Simulation summary

diffusion of the pair of substitutional Si and a vacancy on Ni sites along the Σ5 (210)[001] symmetric tilt grain boundary in CsCl-type NiAl; DFT-PBEsol (remark: not checked against measurements; the defect's lowest form includes an antisite, and might come apart); segregation energy from the same defect in bulk NiAl (negative if bound) -1.42 eV